Simulation summary

Q: What does hybrid DFT (HSE06) give for TaZr₃CN₃ [Pmm2]?
A: The computed electronic band gap is 0.0 eV.

Task: estimate the N12 result for In5AlAs3Bi3 [P3m1] (-3% uniaxial strain along [11-20]).
Answer: frequency of the lowest Γ-point optical mode (negative values denote imaginary frequencies) 15.61 1/cm

Q: What does hybrid DFT (HSE06) give for γ-caesium lead triiodide [Pnma] (+1% equibiaxial strain in (001))?
A: The computed minimum direct band gap is 3.291 eV, the total energy per atom referenced to zero strain is 0.485 meV per atom and the direction-averaged in-plane stress σ_ip (positive for tension) is 0.165 GPa.

Q: What does hybrid DFT (HSE06) give for Hf₂ZrIr₆Pt₃ [C2/m] (-1.5% equibiaxial strain in (001))?
A: The computed electronic band gap is 0.0 eV.